{"formula": "Ag3B5O9", "sg": "No. 19", "xc": "DFT (r2SCAN)", "bulk modulus [GPa]": 81}
{"formula": "Rb2LiCuCl6", "sg": "Fm-3m", "xc": "r2SCAN+rVV10", "density [g/cm³]": 3.23, "energy above competing phases [meV/atom]": 21, "cohesive energy [eV/atom]": 3.15}
{"formula": "Rh-Cd compound RhCd", "sg": "No. 221", "xc": "DFT (r2SCAN)", "net magnetic moment [μB per atom]": 0.00}
{"formula": "CdFeOCl3", "sg": "No. 10", "case": "transition: Néel", "xc": "r2SCAN linear response", "Curie-Weiss temperature by linear response [K]": -1572, "magnon bandwidth by linear response [meV]": 185, "magnon speed by linear response [km/s]": 84.5}
{"formula": "Li2NiIO6", "sg": "No. 146", "xc": "r2SCAN+U", "remark": "the crystal is unstable", "energy to give off O2 [eV per molecule]": -0.39}
{"formula": "FeMoO(PO4)", "sg": "P4122", "xc": "r2SCAN+U", "largest altermagnetic splitting [eV]": 0.58, "mean altermagnetic splitting [eV]": 0.124, "lead of the best altermagnetic order over the best other [meV per magnetic atom]": 3.5}
{"formula": "NaFeGe2O6", "sg": "No. 15", "xc": "r2SCAN+U", "density [g/cm³]": 4.52}
{"formula": "cesium ruthenium chloride Cs3Ru2Cl9", "sg": "No. 160", "xc": "r2SCAN+rVV10", "formation energy [eV per atom]": -1.56}
{"formula": "Os2SiB2", "sg": "No. 139", "xc": "DFT (r2SCAN)", "volume [Å³ per atom]": 10.6}
{"formula": "lanthanum titanium germanide LaTiGe3", "sg": "No. 194", "xc": "DFT (r2SCAN)", "volume [Å³ per atom]": 20.4}
{"formula": "iron molybdenum fluoride FeMoF6", "sg": "No. 148", "case": "double counting: following, kelvin: 600", "xc": "PBEsol+DMFT at 600 K, paramagnetic", "paramagnet's gap by DMFT [eV]": 3.4, "paramagnet's largest lasting local moment along one axis by DMFT [μB]": 4.9, "largest instantaneous local moment along one axis by DMFT [μB]": 4.87}
{"formula": "strontium osmium hydride Sr2OsH6", "sg": "No. 225", "xc": "derived from G0W0@HSE06", "widening of HSE06's gap by G0W0 [eV]": 0.83}
{"formula": "rubidium platinum antimonide RbPt2Sb2", "sg": "No. 139", "xc": "r2SCAN+rVV10", "density [g/cm³]": 8.87, "energy above competing phases [meV/atom]": 75, "cohesive energy [eV/atom]": 4.18, "states at Fermi level [per eV per atom]": 0.46}
{"formula": "NaCrPO4", "sg": "No. 82", "xc": "r2SCAN+U+rVV10", "density [g/cm³]": 3.03, "energy above competing phases [meV/atom]": 144}
{"formula": "yttrium nickel boride YNi3B2", "sg": "No. 191", "xc": "DFT (r2SCAN)", "formation energy [eV per atom]": -0.46}
{"formula": "cobalt manganese molybdenum oxide CoMn2MoO6", "sg": "No. 146", "xc": "r2SCAN+U", "formation energy [eV per atom]": -1.84}
{"formula": "U5CS3", "sg": "No. 193", "xc": "DFT (r2SCAN)", "density [g/cm³]": 12.36, "energy above competing phases [meV/atom]": 240, "cohesive energy [eV/atom]": 5.86, "states at Fermi level [per eV per atom]": 0.95}
{"formula": "La3YO6", "sg": "Pm", "xc": "DFT (r2SCAN)", "formation energy [eV per atom]": -3.71}
{"formula": "GdPd2Bi", "sg": "I4/mmm", "xc": "DFT (r2SCAN)", "largest atomic moment [μB]": 7.07, "magnetisation [T]": 0.00, "size of the spin polarisation at Fermi level [%]": 0.0, "lead of parallel spins over the best other order [meV per magnetic atom]": -4}
{"formula": "Pt-Au-Ga-Al compound Pt3Au2Ga6Al4", "sg": "No. 166", "xc": "DFT (r2SCAN)", "density [g/cm³]": 9.34, "energy above competing phases [meV/atom]": 7, "cohesive energy [eV/atom]": 4.29, "states at Fermi level [per eV per atom]": 0.34}
{"formula": "sodium uranium fluoride Na2U3F12", "sg": "No. 143", "xc": "PBEsol, at 300 K with vibrations", "volume at 300 K with vibrations by PBEsol [Å³ per atom]": 14.32}
{"formula": "titanium vanadium oxide Ti3VO8", "sg": "No. 65", "case": "u: 8.3, double counting: following, kelvin: 600", "xc": "PBEsol+DMFT at 600 K with U = 8.3 eV, paramagnetic", "paramagnet's gap by DMFT [eV]": 0.5, "paramagnet's largest lasting local moment along one axis by DMFT [μB]": 1.0, "largest instantaneous local moment along one axis by DMFT [μB]": 1.53}
{"formula": "lanthanum yttrium molybdenum oxide LaYMoO6", "sg": "No. 41", "xc": "r2SCAN+rVV10", "calculated band gap [eV]": 2.76}
{"formula": "manganese bromide MnBr2", "sg": "No. 164", "expt.": "Curie-Weiss temperature -2 K (fit 70-180 K)", "xc": "r2SCAN+U+rVV10 fit to orders", "Curie-Weiss temperature by the fit to orders [K]": 6}
{"formula": "manganese titanium chloride MnTiCl5", "sg": "No. 12", "xc": "r2SCAN+U", "net magnetic moment [μB per atom]": 0.00}
{"formula": "(POBr3)(P4O8)", "sg": "No. 1", "xc": "r2SCAN+D4", "density [g/cm³]": 2.77, "energy above competing phases [meV/atom]": 92}
{"formula": "chromium gallium nitride Cr3GaN", "sg": "No. 115", "case": "double counting: fixed, kelvin: 600", "xc": "PBEsol+DMFT at 600 K with a fixed double counting, paramagnetic", "paramagnet's gap by DMFT [eV]": 0.0, "mass enhancement by DMFT": 3.2, "electronic heat capacity coefficient γ by DMFT, per formula unit [mJ/(mol K²)]": 43.5, "paramagnet's largest lasting local moment along one axis by DMFT [μB]": 1.7, "largest instantaneous local moment along one axis by DMFT [μB]": 2.66}
{"formula": "Cs2Li3CrTe4", "sg": "Ibam", "xc": "DFT (r2SCAN)", "largest atomic moment [μB]": 3.36, "magnetisation [T]": 0.11, "size of the spin polarisation at Fermi level [%]": 97, "lead of parallel spins over the best other order [meV per magnetic atom]": 6}
{"formula": "CsFeGeO4", "sg": "Cc", "xc": "r2SCAN+U", "largest atomic moment [μB]": 3.68, "magnetisation [T]": 0.00, "lead of parallel spins over the best other order [meV per magnetic atom]": -212}
{"formula": "Ca2(OH)4·3H2O", "sg": "No. 5", "case": "compare: mixture", "xc": "RPBE", "volume in RPBE [Å³ per atom]": 10.56, "formation energy in RPBE [eV per atom]": -1.350}
{"formula": "LiHSO4", "sg": "No. 1", "xc": "r2SCAN+rVV10", "volume [Å³ per atom]": 10.8}
{"formula": "calcium titanium vanadium oxide CaTiVO5", "sg": "No. 31", "xc": "DFT (r2SCAN)", "largest atomic moment [μB]": 0.68, "magnetisation [T]": 0.00, "lead of parallel spins over the best other order [meV per magnetic atom]": -15}